Simulation summary

We ran r2SCAN+rVV10 on a bilayer with PtSSe on top of ZrSeS and found that its areal binding energy is 14.2 meV Å⁻², its d_interlayer is 3.39 angstrom and its interface dipole Δ is -0.0702 eV.
When nickel(110) on top of gallium antimonide (110) is calculated with r2SCAN+rVV10 (remark: this method failed a lab check: work of separation), the work of separation is 2.95 J/m^2.
When Pnma TiSi(110) on Fm-3m BaO(100) is calculated with r2SCAN+rVV10 with HSE06 band edges (remark: this method failed a lab check: a barrier's change between two metals on one substrate), the n-type Schottky barrier height is 0.229 eV and the p-type Schottky barrier height is 3.00 eV.
When Pnnm FeAs2(010) on C2/m In2Si2O7(110) is calculated with r2SCAN+rVV10 with HSE06 band edges, the band offset VBM(FeAs2) − VBM(In2Si2O7) is 2.70 eV and the band offset CBM(FeAs2) − CBM(In2Si2O7) is -0.757 eV.
We ran r2SCAN+rVV10 with HSE06 band edges on Pnma Pt3Ge2(001) on P63/mmc SrCuAs(0001) (remark: this method failed a lab check: a barrier's change between two metals on one substrate) and found that its n-type Schottky barrier height is 0.737 eV and its p-type Schottky barrier height is -0.213 eV.
We ran r2SCAN on Ru2Si (Pnma, no. 62) and found that its shear modulus G is 111 GPa and its Young's modulus is 293 GPa.
We ran HSE06+SOC on the GaSb0.4375As0.5625/Ga0.0625Al0.9375As heterojunction on GaAs0.625Sb0.375(001) and found that its band offset CBM(Al0.9375Ga0.0625As) − CBM(GaAs0.5625Sb0.4375) is 0.124 eV, its band offset VBM(GaAs0.5625Sb0.4375) − VBM(Al0.9375Ga0.0625As) is 0.830 eV, its calculated energy gap of GaSb0.4375As0.5625 is 0.776 eV and its calculated energy gap of Ga0.0625Al0.9375As is 1.73 eV.
We ran r2SCAN+rVV10 on lanthanum oxyorthosilicate (−101) covered by iridium(111) (remark: this method failed a lab check: a work of adhesion's change between two substrates) and found that its work of separation is 1.27 J/m^2, its adhesion work (no more than twice the surface energy of the metal) is 1.27 J/m^2 and its Young contact angle θY is 124 deg.